According to SevenNet-0 (machine-learned potential), Cr1 Hf1 Ta1 (Imma, No. 74) has an atomic volume of 17.4 A^3/atom.
At the DFT-r2SCAN level, a C atom occupying a N lattice site (3-fold site) in N3 W2 (P63/mmc, No. 194) (substituted fraction x = 1/24) (remark: doubtful: it includes the strain energy of another functional's geometry) shows a substitution energy E_sub of 2.26 eV.